Formula, Space group, Theory, Distance to the next valence band [eV]
RaSrI4, R-3m, r2SCAN+rVV10, 0.26
Sr5ZnGa6S15, Ama2, r²SCAN, 0.00
Ba2WO3F4, Cc, r²SCAN, 0.00
La6FeBr10, P41, r2SCAN+rVV10, 0.00
Tl2GeSe3, P-1, r2SCAN+rVV10, 0.07
Sr3CaBi2O9, P-1, r²SCAN, 0.01
K2NaCo(CN)6, P21/c, r²SCAN, 0.00
niobium pentachloride, P21/c, r2SCAN+rVV10, 0.00
Ba2PdO3, Immm, r²SCAN, 0.24
Rb3TaPo2S2, Fmm2, r2SCAN+rVV10, 0.35
Rb3Ca2PaS6, C2/m, r2SCAN+rVV10, 0.04
C4H6ClLiN2, Pca21, r2SCAN+rVV10, 0.00